Simulation summary

According to DFT (r2SCAN), a (101)-oriented Mn2CoAl2B2 surface in Cmmm has a surface energy per unit area of 2.14 J m⁻².
According to DFT (r2SCAN), a (331)-oriented Mg8Se7S surface in F-43m has a surface energy per unit area of 0.71 J m⁻².